Calculations on Na2TiN2 in P-3m1 with r2SCAN+SOC yield a density of states within about 0.2 eV of the Fermi level of 0.244 states/eV per atom.

With hybrid DFT (HSE06), we obtain for orthorhombic Cd3Pb2Se5 in No. 44 a density of 5.806 g/cm³, a mean distance to the nearest neighbour of 2.714 Å, a lattice constant a of 4.435 Å, a lattice constant b of 22.62 Å, a lattice constant c of 6.537 Å and a mean distance from the Pb site to its 4 nearest neighbours of 2.960 Å.

Calculations on orthorhombic Al3Co3NbTi in No. 25 (on the lattice of TiNbRu3Al3) with BLYP yield a calculated band gap of 0.0 eV.

Calculations on hexagonal Al3CuIrNiY3 in No. 189 with DFT (r2SCAN) yield a lattice constant a of 6.930 Å, a lattice constant c of 8.199 Å, a density of 6.449 g/cm³ and a mean distance to the nearest neighbour of 2.716 Å.

Calculations on monoclinic AgCu2Pt in No. 13 (+2% biaxial strain in the (001) plane) with PET-MAD-S 1.6 (machine-learned potential) yield an energy relative to the unstrained cell of 8.610 meV/atom and a mean in-plane stress, positive in tension of 4.621 GPa.

Calculations on tetragonal CuPdTi4 in No. 123 with EAM (force field) (remark: doubtful: it relaxed to a cell whose proportions differ from the given one's by over 8%) yield an elastic constant C44 of 78.11 GPa, a Poisson's ratio (Hill average) of 0.381, a longitudinal speed of sound in a polycrystal of 5.168 km/s, a transverse speed of sound in a polycrystal of 2.265 km/s and an elastic Debye temperature of 299.4 K.

With HSE06+D3, we obtain for cinnabar-type HgO a lattice constant a of 3.675 Å, a lattice constant c of 8.852 Å, a density of 10.42 g/cm³, a mean distance to the nearest neighbour of 2.031 Å, a shortest distance from Hg to its first shell of neighbours of 2.031 Å and a longest distance from Hg to its first shell of neighbours of 2.031 Å. Experimentally, it has a = 3.577, c = 8.681 Å (trigonal) and a density of 11.14 g/cm³ (trigonal).

With PBEsol+SOC, we obtain for hexagonal LiNi5 in No. 189 a density of states within about 0.2 eV of the Fermi level of 1.468 states/eV per atom, a largest spin moment on one atom of 0.566 μB and a largest orbital moment on one atom, in size of 0.053 μB.